formula & symmetry & case & theory & energy relative to the unstrained cell [meV/atom] & uniaxial stress, positive in tension [GPa] \\
\hline
HfIr5Al4 & P4/mmm & +1.5% uniaxial strain along [001] & PET-OMat-S (machine-learned potential) & 2.783 & 4.117 \\